Simulation summary

RuRhZnSn [#216] was studied in r²SCAN, where its shear elastic modulus equals 93.8 GPa, its Young's modulus equals 243 GPa, its negative ratio of transverse to axial strain equals 0.30, its calculated density equals 10.8 g cm⁻³, its incompressibility K equals 200 GPa and its elastic anisotropy (universal index) equals 0.10.
Au$_2$Bi$_3$ [#194] was studied in r2SCAN+rVV10, where its shear elastic modulus equals 9.2 GPa, its Young's modulus equals 26.5 GPa, its negative ratio of transverse to axial strain equals 0.45, its calculated density equals 12.6 g cm⁻³, its incompressibility K equals 80.6 GPa and its elastic anisotropy (universal index) equals 1.3.
GeAsTe$_2$ [#47] was studied in r2SCAN+rVV10, where its shear elastic modulus equals 26.4 GPa, its Young's modulus equals 69.3 GPa, its negative ratio of transverse to axial strain equals 0.31, its calculated density equals 6.53 g cm⁻³, its incompressibility K equals 61.1 GPa and its elastic anisotropy (universal index) equals 3.7.
Sr$_3$Co$_2$O$_5$Cl$_2$ [#44] was studied in r2SCAN+U, where its shear elastic modulus equals 42.5 GPa, its Young's modulus equals 106 GPa, its negative ratio of transverse to axial strain equals 0.25, its calculated density equals 4.80 g cm⁻³, its incompressibility K equals 62.5 GPa and its elastic anisotropy (universal index) equals 1.1.